Computed values

Crystal & Symmetry & Case & Method & Remark & Result \\
\hline
γ-CuMoO4 & - & at a temperature of 300 K & DFT-r2SCAN & - & κ_L along a 3.6 W/(m·K); lattice thermal conductivity along the b axis 1.9 W/(m·K); κ_lat (c axis) 2.5 W/(m·K) \\
K3VS4 & Pnma, #62 & at a temperature of 300 K & r2SCAN+rVV10 & - & κ_L along a 0.51 W/(m·K); lattice thermal conductivity along the b axis 0.50 W/(m·K); κ_lat (c axis) 0.41 W/(m·K) \\
FeTh2S5 & C2/c, #15 & at a temperature of 600 K & DFT-r2SCAN & - & κ_lat 1.1 W/(m·K); lattice thermal conductivity κ_pure of isotopically pure material 1.1 W/(m·K); κ_L at 100 nm grain size 0.93 W/(m·K); lattice thermal diffusivity 0.58 mm²/s; constant-volume heat capacity 1.88 MJ/(m³ K); C_v-weighted anharmonic phonon linewidth as % of frequency 6.8 \\
NiMnSc2O6 & P21/c & at 600 K & r2SCAN+U & - & κ_lat 2.9 W/(m·K); lattice thermal conductivity κ_pure of isotopically pure material 2.9 W/(m·K); κ_L at 100 nm grain size 2.6 W/(m·K); lattice thermal diffusivity 0.76 mm²/s; constant-volume heat capacity 3.88 MJ/(m³ K); C_v-weighted anharmonic phonon linewidth as % of frequency 5.7 \\
olivine-type Mg2SiSe4 & - & at a temperature of 600 K & DFT-r2SCAN & - & κ_lat 1.5 W/(m·K); lattice thermal conductivity κ_pure of isotopically pure material 1.5 W/(m·K); κ_L at 100 nm grain size 1.2 W/(m·K); lattice thermal diffusivity 0.85 mm²/s; constant-volume heat capacity 1.73 MJ/(m³ K); C_v-weighted anharmonic phonon linewidth as % of frequency 5.0 \\
Gd3SbO3 & C2/m, #12 & at a temperature of 600 K & DFT-r2SCAN & - & κ_lat 1.4 W/(m·K); lattice thermal conductivity κ_pure of isotopically pure material 1.4 W/(m·K); κ_L at 100 nm grain size 1.2 W/(m·K); lattice thermal diffusivity 0.66 mm²/s; constant-volume heat capacity 2.08 MJ/(m³ K); C_v-weighted anharmonic phonon linewidth as % of frequency 7.2 \\
Sr2Ag(BO3)2 & C2/m & at 600 K & DFT-r2SCAN & - & κ_L along a 0.81 W/(m·K); lattice thermal conductivity along the b axis 1.8 W/(m·K); κ_lat (c axis) 1.6 W/(m·K) \\
ZnPt3O6 & Cmmm, #65 & at a temperature of 300 K & DFT-r2SCAN & - & κ_lat 22 W/(m·K); lattice thermal conductivity κ_pure of isotopically pure material 22 W/(m·K); κ_L at 100 nm grain size 11 W/(m·K); lattice thermal diffusivity 8.0 mm²/s; constant-volume heat capacity 2.71 MJ/(m³ K); C_v-weighted anharmonic phonon linewidth as % of frequency 1.2 \\
HfZr3O8 & P-1 & at 600 K & DFT-r2SCAN & - & κ_lat 4.5 W/(m·K); lattice thermal conductivity κ_pure of isotopically pure material 4.5 W/(m·K); κ_L at 100 nm grain size 3.7 W/(m·K); lattice thermal diffusivity 1.4 mm²/s; constant-volume heat capacity 3.26 MJ/(m³ K); C_v-weighted anharmonic phonon linewidth as % of frequency 3.6 \\
Ho3GaS6 & Cmc21, #36 & at a temperature of 600 K & DFT-r2SCAN & - & κ_lat 1.7 W/(m·K); lattice thermal conductivity κ_pure of isotopically pure material 1.7 W/(m·K); κ_L at 100 nm grain size 1.2 W/(m·K); lattice thermal diffusivity 0.94 mm²/s; constant-volume heat capacity 1.80 MJ/(m³ K); C_v-weighted anharmonic phonon linewidth as % of frequency 3.6 \\
ScHfTaO6 & P42nm, #102 & at a temperature of 600 K & DFT-r2SCAN & - & κ_lat 4.8 W/(m·K); lattice thermal conductivity κ_pure of isotopically pure material 4.8 W/(m·K); κ_L at 100 nm grain size 3.7 W/(m·K); lattice thermal diffusivity 1.5 mm²/s; constant-volume heat capacity 3.17 MJ/(m³ K); C_v-weighted anharmonic phonon linewidth as % of frequency 4.6 \\
η-carbide Nb3Cr3C & - & at a temperature of 600 K & DFT-r2SCAN & metallic, and in good metals electrons carry most of the heat; the lattice part leaves out scattering by electrons, so may be too high & κ_lat 7.7 W/(m·K); lattice thermal conductivity κ_pure of isotopically pure material 8.1 W/(m·K); κ_L at 100 nm grain size 5.1 W/(m·K); lattice thermal diffusivity 2.6 mm²/s; constant-volume heat capacity 2.92 MJ/(m³ K); C_v-weighted anharmonic phonon linewidth as % of frequency 0.46 \\